First-principles data

Cs2PbBrI3 (Immm)
functional: GGA-PBEsol
average volume per atom: 49.3 A^3/atom

Ge (P21/m)
functional: r2SCAN meta-GGA
wavenumber of the lowest-lying optical phonon at the Brillouin zone centre (negative if imaginary): 55.52 1/cm
lattice thermal conductivity at 300 K, averaged over x, y and z: 22.02 W/(m·K)
Tr(κL)/3 at 300 K with zero isotopic mass variance: 23.86 W/(m·K)
experiment: Ge (phase not stated): thermal conductivity = 58 W/(m K) (crystalline, natural isotopic composition)